DFT results

rhombohedral O1 Ti3 [R-3c, rhombohedral], in the Zr3O lattice; PBEsol+DMFT; largest persistent d-electron local moment in the paramagnet 0.247 μ_B; maximum instantaneous local moment of a d shell 1.681 μ_B; quasi-particle mass in units of the bare band mass 1.415
tetragonal Al1 Fe6 Ga1 Si4 [I4/mmm, tetragonal]; TPSS; calculated bandgap 0.00 eV
orthorhombic Ag1 Al2 Ba1 Si1 [Imm2, orthorhombic]; GGA-PBEsol (remark: doubtful); direction-averaged ω_p 3.796 eV; bulk resistivity × MFP, directional mean 24.57 10⁻¹⁶ Ω m²
orthorhombic rubidium hydrosulfide (RbHS) [Cmcm, orthorhombic], pressure: 3 GPa, input structure: Ama2; DD-r2SCANH; calculated E_g^dir 5.997 eV
tetragonal Ca1 Mg2 N1 Sb1 [P4/mmm, tetragonal]; HSE; V/N 18.5 Å^3/atom
rhombohedral Ag1 Zn1 [R-3m, rhombohedral]; HISS; average DOS within approximately ±0.2 eV of the Fermi level 0.229 states/eV per atom; average Fermi velocity 14.34 10⁵ m/s
orthorhombic S3 Se2 Sn4 Sr1 [Immm, orthorhombic]; r²SCAN; ρ_calc 5.123 g/cm3; mean nearest-neighbour (NN) spacing 2.948 Å; a-axis lattice constant 4.220 Å; unit-cell parameter b 5.948 Å; c-axis lattice parameter 21.09 Å; average Sn-site bond length (6 nearest neighbors) 2.967 Å
rhombohedral Al2 Mg1 O6 Sn1 [R3, rhombohedral]; HSE; calculated E_g^dir 5.226 eV
monoclinic Ag1 Li3 O6 Si2 [P21, monoclinic], in the Li3AgGe2O6 lattice; CAM-B3LYP; calculated E_g^dir 7.144 eV
InSb2Se [P-1]; GGA-PBEsol; V/N 31.3 Å^3/atom
Mo3S4SeTe [Cm], at 2 GPa; rev-vdW-DF2; calculated bandgap 0.67 eV
tetragonal Mg2 Te5 Zn3 [I-4m2, tetragonal], uniaxial strain ε = +0.75% along [110]; r²SCAN (remark: without LO-TO splitting); highest-frequency Γ mode without LO–TO splitting 302 cm-1
Rh2ZnGa [P4/mmm]; BEEF-vdW; formation enthalpy -0.60 eV/atom
monoclinic Pb3 S1 Se1 Te2 Zn1 [Pm, monoclinic], uniaxial strain ε = -2.4% along [001]; HSE; a-axis lattice constant 7.649 Å; unit-cell parameter b 4.400 Å; c-axis lattice parameter 7.560 Å; ρ_calc 7.024 g/cm3; mean nearest-neighbour (NN) spacing 2.700 Å; shortest S nearest-neighbour distance 2.750 Å
tetragonal Ag1 In1 Mg2 Se4 [I-42m, tetragonal], at 1 GPa; AM05; calculated E_g^dir 1.244 eV
monoclinic Pb4 S5 Sn1 [C2/m, monoclinic]; PET-MAD-S 1.6 (machine-learned potential); V/N 26.4 Å^3/atom
Mg3ZnSeTe3 [Cm]; r²SCAN; bulk modulus B_0 42 GPa
Co6ZnGaSn4 [P6/mmm]; BLYP+SOC; average DOS within approximately ±0.4 eV of the Fermi level 0.985 states/eV per atom; largest local magnetic moment (spin contribution) 0.679 μ_B; magnitude of the largest atomic orbital magnetic moment 0.067 μ_B
tetragonal C2 Ge1 Si1 [P-4m2, tetragonal]; WC; calculated E_g^dir 1.787 eV
orthorhombic Ag1 Al1 Co1 Ni1 [Pmm2, orthorhombic]; GGA-PBEsol (remark: without LO-TO splitting); highest-frequency Γ mode without LO–TO splitting 318 cm-1
monoclinic Bi4 Br1 I3 Se4 [Cm, monoclinic]; HSE06+D3(BJ); bulk modulus B_0 23 GPa
ZrCoZn [Cmcm], -0.8% uniaxial strain along [001]; HISS; calculated bandgap 0.00 eV
cubic Cd1 Cl6 Cs2 Sr1 [Fm-3m, cubic]; HSE; formation enthalpy -2.02 eV/atom
NiAs-type scandium monotelluride, +2% uniaxial deformation along [1-100], cell otherwise fixed; DFT-LDA (remark: without LO-TO splitting); highest-frequency Γ mode without LO–TO splitting 230 cm-1